DFT results

According to r²SCAN, Pt9ZnSn2 in P4/mmm, no. 123 has a volume per atom of 15.8 Å³/atom.